{"formula": "LaCl3(10-10) surface", "case": "top La atom (originally bonded to 8 Cl) carrying 2 SCH3 (the surface has 2 Cl fewer), 1.96 nm² surface cell", "xc": "r²SCAN+rVV10", "La Bader charge [e]": 2.08, "summed ligand Bader charge [e]": -1.18, "outward movement of the La atom [angstrom]": 0.02, "shortest bond distance from the La atom to the surface [angstrom]": 2.90, "number of unbroken bonds between the La atom and the surface": 6}
{"formula": "B-Nb2O5", "sg": "C2/c", "case": "La on Nb's site", "xc": "r²SCAN", "lanthanum Bader net charge at a total defect charge of +2 [e]": 2.25, "lanthanum Bader net charge at a total defect charge of +1 [e]": 2.24, "lanthanum Bader net charge at a total defect charge of 0 [e]": 2.24, "lanthanum Bader net charge at a total defect charge of -2 [e]": 2.20}